Task: estimate the PBE0-D3(BJ)/SMD//B3LYP-D4 with no outer waters result for [Al(H₂O)₆]³⁺(aq) + C₅HF₆O₂⁻(aq) ⇌ [Al(C₅HF₆O₂)(H₂O)₄]²⁺(aq) + 2 H₂O (ligand, in any protonation state: hexafluoroacetylacetonate) (remark: the same calculation in ωB97M-V/SMD missed its lab check; the method's mean absolute error on like measurements is 8.8 log units).
Answer: log10 of the binding constant at 25 °C 10.1

Task: estimate the vdW-DF2 result for ZnMe2 adsorbed on Ru(0001), with a full layer of H in fcc hollows (intact molecule, surface coverage 0.99 nm^-2) (remark: not checked against measurements).
Answer: adsorption energy (negative if bound) -0.34 eV

Task: estimate the harmonic transition-state theory on RPBE//rev-vdW-DF2 result for cyclo[C(CH₂CH₃)(O)CHCCHCH]_ad + O_ad → cyclo[C(CH₂CH₃)(O)CCCHCH]_ad + OH_ad on the (211) surface of Rh.
Answer: log10 of the forward rate constant in s⁻¹ (200 °C, per site at unit coverages) 4.2, log10 of the forward rate constant in s⁻¹ (300 °C, per site at unit coverages) 5.8, log10 of the forward rate constant in s⁻¹ (400 °C, per site at unit coverages) 6.9 and log10 of the backward rate constant in s⁻¹ (300 °C, per site at unit coverages) 2.3

Q: What does r2SCAN+rVV10 give for wurtzite CuBr, 180° domain wall, (314̄0) wall plane (IDB* structure, kink-kink separation 3.5 cells, kink-mediated wall motion using the existing kinks, ε_biax = -3% (⊥ polar axis)) (remark: this method missed its lab check)?
A: The expansion across the wall is -15 pm.

Q: What does rev-vdW-DF2 give for the cyclo[CH(O)CHCHCHCH] surface species on copper (111) (remark: this method missed its lab check)?
A: The formation energy (against H2O(g), CH4(g) and H2(g)) is 6.50 eV.

Q: What does r2SCAN+rVV10 give for (cyclopentadienyl)tris(dimethylamido)hafnium adsorbed on a full inhibitor layer of 1-hexyne (bound by BuCCH → C6H9* + ½ H2; 5.4 per nm²), less one molecule per cell, on bare W(110) (1.48 nm² cell) (remark: not checked against measurements)?
A: The molecular adsorption energy (negative if bound) is -0.66 eV.

Q: What does PBE0-D3(BJ)//ωB97X-D3(BJ) give for the gas-phase dissociative ionization e⁻ + AlMe(OH) → Al(OH)⁺ + CH3 + 2 e⁻ (remark: not checked against measurements)?
A: The thermochemical threshold energy at 0 K is 10.40 eV.

Q: What does r2SCAN+rVV10 give for a free-standing (101) film of 6 cation layers cut from polar orthorhombic (Pca21) HfO2 (polar axis c, with 1 × (OH⁻ added on the positive face and H⁺ added on the negative face) per 36 Å² cell) (remark: not checked against measurements)?
A: The surface stress along the cell's 5.01 Å edge (positive if tensile) is 0.43 N/m, the surface stress perpendicular to the cell's 5.01 Å edge (positive if tensile) is 5.54 N/m and the magnitude of the shear surface stress along the cell's 5.01 Å edge is 1.55 N/m.